Simulation summary

(Ta, N) co-substituted perovskite SrZrO3 (1 Ta on Zr sites and 1 N on O sites per 8 formula units), lowest arrangement found, stress-free, space group P1, pseudocubic axes a ≤ b ≤ c
functional: GGA-PBEsol
remark: not checked against measurements; includes local shifts around the defects
average polar shift of Zr in the a direction: 0.003 Å
avg. Zr polar shift ∥ b: 0.002 Å
mean Zr polar displacement along the c axis: 0.011 Å

amorphous In-Ga mixed oxide with a molar In-to-Ga ratio of 3:1, metal atom (of those within 4 Å) whose 1s level changes most at an O vacancy (charge +2)
functional: r²SCAN ΔSCF
remark: not checked against measurements; a learned potential made the glass; without the cell's charged background, about 0.2 eV higher per unit of positive charge; some sites aren't minima in HSE06; some sites include a lasting rearrangement of the glass
average Ga 2p chemical shift at 8 gallium sites from the mean gallium binding energy in the defect-free film: 0.14 eV
Ga 2p binding energy minus its mean value in the defect-free film (minimum over 8 Ga sites): -0.62 eV
highest Ga 2p core-level shift among 8 Ga sites, relative to the mean Ga 2p binding energy of the defect-free film: 0.55 eV
Ga 2p BE shift vs. the defect-free film's Ga mean (average of the 5 sites with 4 O as bonded neighbors): 0.16 eV
Ga 2p BE shift vs. the defect-free film's Ga mean (average of the 3 sites with 5 O as bonded neighbors): 0.12 eV
average In 3d chemical shift at 27 indium sites from the mean indium binding energy in the defect-free film: 0.38 eV